According to r²SCAN, MgSc8In22TcS48 (space group R3) has a ρ_calc of 4.32 g/cm³, a decomposition energy (negative if stable) of 57 meV/atom and a cohesion energy of 4.03 eV/atom.
According to r2SCAN+rVV10, Rb2Ni9In7 (space group P-3m1, no. 164) has a ρ_calc of 7.17 g/cm³, a decomposition energy (negative if stable) of 46 meV/atom, a cohesion energy of 3.70 eV/atom and a DOS at the Fermi level of 0.53 per eV per atom.
According to r²SCAN, YInS2 (space group R-3m, no. 166) has a ρ_calc of 4.32 g/cm³, a decomposition energy (negative if stable) of 58 meV/atom and a cohesion energy of 4.73 eV/atom.
According to r2SCAN+rVV10, K2Zn(N3)N (space group C2/m, no. 12) has a ρ_calc of 2.64 g/cm³, a decomposition energy (negative if stable) of 105 meV/atom and a cohesion energy of 3.38 eV/atom.